- ordered Mg0.5Hg0.5S (space group P3m1, No. 156): PET-OMAD-S (machine-learned potential) lowest zone-center optical phonon frequency (negative if imaginary) 20.57 cm⁻¹